DFT results

According to GW (G0W0 from r2SCAN), Ti<sub>2</sub>N<sub>2</sub>S (Cmc2<sub>1</sub>) has a calculated direct gap E<sub>g</sub>,dir of 2.762 eV.